hexagonal La2O3 in P-3m1, Zr on La's site next to interstitial H, charge +1, spin 1/2, about C1 symmetry, nucleus: Zr with 5 O at 2.05 to 2.22 Å and 1 H at 2.42 Å, part of the defect, 2.42 Å from the atom with the most spin | r2SCAN on HSE06 geometries (remark: not checked against measurements; this charge is never the stable one) | quadrupole coupling eQVzz/h of ⁹¹Zr: -47.7 MHz
cassiterite (SnO₂), Zn at the Sn position neighboring Nb at the Sn position (Zn_Sn–Nb_Sn), charge +1, spin 1, about C1 symmetry, nucleus: Sn with 6 O at 2.01 to 2.17 Å, 2.17 Å from the atom with the most spin, mean of 2 alike | DD-PBE0 on HSE06 geometries (remark: the isotropic part lacks core polarization) | isotropic ¹¹⁹Sn hyperfine coupling a: 68.9 MHz | axial ¹¹⁹Sn hyperfine coupling b (A∥ = a + 2b): 2.89 MHz